Compound  Space group  Theory  Remark  Formation energy per atom [eV atom⁻¹]  lab value
Hf3Zr2C5  R-3m  r2SCAN meta-GGA  doubtful: it includes the strain energy of another functional's geometry  -1.1  -
Fe₃Ru  Pm-3m  GGA-PBEsol  doubtful  0.1  -
In₃PSb₂  P3m1  PET-OMAD-S (machine-learned potential)  -  -0.1  -
TlAlPAs  P3m1  PET-OMat-S+D3(BJ) (machine-learned potential)  -  -0.1  -
AlCu  P4/mmm  PET-OMAD-S (machine-learned potential)  -  -0.2  AlCu (C2/m): formation enthalpy = -9.8 kcal/mol, or -0.212 eV/atom (298 K)
beta-Ga2O3  C2/m  PBE+D3  doubtful: it includes the strain energy of another functional's geometry  -1.8  formation enthalpy = -1089.1 kJ/mol (monoclinic, 298 K)
Ti4Co4SbAs3  P-43m  GGA-PBE  -  -0.8  -
Ta₂VC₃  I4/mmm  DFT-LDA  doubtful: it includes the strain energy of another functional's geometry  -0.6  -
ScInO₃  R-3  GGA-PBEsol  doubtful: it includes the strain energy of another functional's geometry  -2.6  -
HfGeO4  I41/a  MACE-MPA-0+D3(BJ) (machine-learned potential)  -  -2.9  -
Sr₂RuSnO₆  I4/m  GGA-PBE  not the ground state  -2.0  -
VW  Cmmm  GGA-PBE  doubtful: it includes the strain energy of another functional's geometry  -0.1  -